When the (11-20) surface of BeTiB (P-6m2) (8.2 Å film) is calculated with PBE, the density of states within about 0.2 eV of the Fermi level is 0.571 states/eV per atom.
We ran PBE on a (111)-oriented film of cobalt disilicide (thickness ≈ 12 Å, Ti substituted for the outermost Si) (remark: doubtful) and found that its density of states within about 0.2 eV of the Fermi level is 0.791 states/eV per atom.
When a (1 0 0)-oriented thorium digermanide surface (Cmmm) (8.0 Å thin film) is calculated with PBEsol, the density of states within about 0.2 eV of the Fermi level is 0.819 states/eV per atom.
We ran PBEsol on a (0 1 0)-oriented HfTaCrN₃ surface (Imm2) (4.4 Å thin film) and found that its density of states within about 0.2 eV of the Fermi level is 0.326 states/eV per atom, its spin polarisation near the Fermi level is -30.45 % and its largest spin moment on one atom is 2.274 μB.
When CoNiAl₂ (P4/mmm) is calculated with PBEsol, the density of states within about 0.2 eV of the Fermi level is 0.515 states/eV per atom, the mean Fermi velocity is 4.412 10⁵ m/s, the spin polarisation near the Fermi level is 15.23 % and the largest spin moment on one atom is 0.460 μB.
We ran PBEsol+D3(BJ) on a (1 1 0)-oriented fcc copper surface (5.1 Å thin film) and found that its density of states within about 0.2 eV of the Fermi level is 0.349 states/eV per atom.
When the (010) surface of W2Co2BP (Pmn21) (11.7 Å film) is calculated with PBEsol, the density of states within about 0.2 eV of the Fermi level is 0.834 states/eV per atom.
When Al3N2As (P3m1) is calculated with PBEsol, the density of states within about 0.2 eV of the Fermi level is 0.192 states/eV per atom.
We ran PBE on the (0001) surface of NbW4 (R-3m) (4.6 Å film) and found that its density of states within about 0.2 eV of the Fermi level is 1.137 states/eV per atom.
When TiCoNi₂Al₂ (Amm2) is calculated with r²SCAN+rVV10, the density of states within about 0.2 eV of the Fermi level is 0.596 states/eV per atom.
We ran PBE on a (0 1 0)-oriented NbW₂ surface (Cmmm) (9.1 Å thin film) and found that its density of states within about 0.2 eV of the Fermi level is 0.781 states/eV per atom.
When a (1 1 0)-oriented YCu₂Er surface (Fm3̄m) (4.8 Å thin film) is calculated with PBE, the density of states within about 0.2 eV of the Fermi level is 1.105 states/eV per atom, the spin polarisation near the Fermi level is 8.47 % and the largest spin moment on one atom is 3.173 μB.
We ran PBE on IrMoO₅ (Amm2) and found that its density of states within about 0.2 eV of the Fermi level is 0.285 states/eV per atom.
We ran PBE+D3(BJ) on a two-dimensional structure of TaSn₂S₃Se₃ (Cm) (thickness of 2 layers) and found that its density of states within about 0.2 eV of the Fermi level is 0.211 states/eV per atom.
When RbSmTe2 (R-3m) is calculated with PBEsol, the density of states within about 0.2 eV of the Fermi level is 2.247 states/eV per atom, the mean Fermi velocity is 0.652 10⁵ m/s, the spin polarisation near the Fermi level is 96.73 % and the largest spin moment on one atom is 5.284 μB.
When rhombohedral Bi (R-3m) is calculated with BLYP (remark: doubtful), the density of states within about 0.2 eV of the Fermi level is 0.065 states/eV per atom.
We ran PBEsol on a (1 1 0)-oriented VFeCoSi surface (F4̄3m) (4.0 Å thin film) and found that its density of states within about 0.2 eV of the Fermi level is 0.971 states/eV per atom, its spin polarisation near the Fermi level is 3.49 % and its largest spin moment on one atom is 0.400 μB.
We ran PBEsol on a (1 0 0)-oriented Pt₂GeSi surface (Pmn2₁) (9.1 Å thin film) (remark: doubtful) and found that its density of states within about 0.2 eV of the Fermi level is 0.401 states/eV per atom.
We ran PBE on a (101̄0)-oriented C14 HfAl₂ surface (P6₃/mmc) (13.6 Å thin film) and found that its density of states within about 0.2 eV of the Fermi level is 0.466 states/eV per atom.
We ran PBEsol on distrontium copper trioxide (Immm) and found that its density of states within about 0.2 eV of the Fermi level is 0.123 states/eV per atom.
We ran PBE on the (111) surface of Nb (Im-3m) (8.6 Å film) and found that its density of states within about 0.2 eV of the Fermi level is 1.284 states/eV per atom.
When a (1 1 0)-oriented TiNbRu₂ surface (Fm3̄m) (8.7 Å thin film) is calculated with optB88-vdW (remark: doubtful), the density of states within about 0.2 eV of the Fermi level is 0.668 states/eV per atom.
When a (100)-oriented film of triiron carbide (film thickness ~8 Å) is calculated with PW91, the density of states within about 0.2 eV of the Fermi level is 0.988 states/eV per atom, the spin polarisation near the Fermi level is -36.01 % and the largest spin moment on one atom is 2.655 μB.
We ran LDA on a two-dimensional structure of HfZrTaSe₆ (Cm) (1 monolayer) and found that its density of states within about 0.2 eV of the Fermi level is 0.331 states/eV per atom.
When the (110) surface of PbBi (P4/mmm) (12.5 Å film) is calculated with PBE (remark: doubtful: the k-mesh, or the interpolation on it, may be too coarse), the density of states within about 0.2 eV of the Fermi level is 0.603 states/eV per atom.
We ran MS2 on a (112̄0)-oriented film of CaAlSi (~10 Å thick, indexed on the ordered crystal's axes, outermost Ca replaced by Cd) and found that its density of states within about 0.2 eV of the Fermi level is 0.469 states/eV per atom.
We ran PBEsol on a (0 1 0)-oriented FeNiB₂ surface (P2₁/m) (4.5 Å thin film) (remark: doubtful) and found that its density of states within about 0.2 eV of the Fermi level is 0.677 states/eV per atom.
We ran rev-vdW-DF2 on the (010) surface of TiMoAl6 (C2/m) (9.5 Å film) and found that its density of states within about 0.2 eV of the Fermi level is 0.549 states/eV per atom.
We ran LDA on PrFe₂GaSb (I4mm) (remark: doubtful) and found that its density of states within about 0.2 eV of the Fermi level is 0.998 states/eV per atom.
We ran PBEsol on a (101̄1)-oriented Ti₃O₂ surface (R3̄c) (6.3 Å thin film) and found that its density of states within about 0.2 eV of the Fermi level is 0.729 states/eV per atom.
We ran LDA on a two-dimensional structure of B₂S₂Te (P3̄m1) (1 monolayer) (remark: doubtful: differences from other cells or methods may come from unequal k-meshes, smearings or other settings) and found that its density of states within about 0.2 eV of the Fermi level is 0.285 states/eV per atom.
When a two-dimensional structure of vanadium(IV) sulfide (P3̄m1) (thickness of 4 layers) is calculated with LDA, the density of states within about 0.2 eV of the Fermi level is 0.685 states/eV per atom.